Calculated properties

Compound & Symmetry & System & Method & Lattice thermal conductivity [W/(m K)] & Isotopically pure lattice thermal conductivity [W/(m K)] & Lattice thermal conductivity in 100 nm grains [W/(m K)] & Lattice thermal diffusivity [mm²/s] & Isochoric heat capacity [MJ/(m³ K)] & Heat capacity weighted anharmonic linewidth percent of frequency \\
\hline
DyWB4 & Pbam & at 300 K & r²SCAN & 38 & 41 & 13 & 15 & 2.58 & 0.34 \\